Computed values

crystal & symmetry & method & formation energy [eV per atom] & experimental value \\
\hline
RuSi & Pnma & LDA & -0.58 & RuSi (phase not stated): formation enthalpy -84.5 kJ/mol, or -0.438 eV/atom (298 K) \\
CuTiSi$_{2}$ & P4/nmm & HSE06 & -0.44 & - \\
Pt2CuAl & I4/mmm & optPBE-vdW & -0.70 & - \\
AuIrTi$_{4}$ & P4/mmm & r2SCAN & -0.58 & - \\
TiCuGaAl & Pmmm & LDA & -0.43 & - \\
ZnCd$_{5}$Te$_{3}$SSe$_{2}$ & Cm & PBEsol & -0.48 & - \\
Mg$_{4}$SiSn & P4/mmm & rMS-RPBEl & -0.15 & - \\
Ge$_{3}$Si$_{11}$ & I$\bar{4}$m2 & PBEsol & 0.01 & - \\